Simulation summary

[transition-state theory on rev-vdW-DF2//r2SCAN+rVV10 (no better than guessing on published processes)] bare Cu(111) as against amorphous SiO2 with 4.1 × 10¹⁴ OH/cm², initial uptake of trichloro(cyclopentadienyl)hafnium after the inhibitor bis(dimethylamino)dimethylsilane (100 Pa; a full layer wherever it stays), under 10 Pa of precursor (remark: this method missed its lab check on sticking probabilities; first steps on ideal surfaces, not a film's selectivity; one patch of a glass that a learned potential made; the limits are for a further step that takes 1 s or no time; the slab has a lower form; this approach missed its lab check on selectivity; uptake on SiO2 may be too high): minimum log10 ratio of the uptake rate on Cu(111) to that on SiO2 at 150 °C = 2.6, minimum log10 ratio of the uptake rate on Cu(111) to that on SiO2 at 250 °C = 0.0, upper estimate of log10 of the uptake rate on Cu(111) relative to SiO2 at 150 °C = 12.2, upper estimate of log10 of the uptake rate on Cu(111) relative to SiO2 at 250 °C = 10.6